Simulation summary

| compound | system | method | remark | result |
|---|---|---|---|---|
| bare TiN(100) | surface Ti atom (bonded to 5 N, and to O of the adsorbate; 0.1 Å below the adsorbate-free surface's top heavy atom; one of 3 alike) beside intact adsorbed tricarbonyl(2,3-dimethylbutadiene)ruthenium, coverage 0.86 per nm² | r2SCAN+rVV10 | - | shortest bond length Ti-N 2.08 Å; longest bond length Ti-N 2.15 Å; bond length Ti-O (to the adsorbate) 2.14 Å |
| bare a-InGaZnO₄ surface | Ti atom (in C6H18N3Ti; bonded to 3 N, and to O of the surface) of reacted Ti(NMe2)4 (split into C6H18N3Ti (on O and Zn) and C2H6N (on Ga)), at a coverage of 0.86/nm² | r2SCAN+rVV10 | one small patch, and a learned potential made the glass; other products may be lower | shortest bond length Ti-N 1.88 Å; longest bond length Ti-N 2.03 Å; bond length Ti-O (to the surface) 1.75 Å; height above the adsorbate-free surface's top heavy atom 1.1 Å |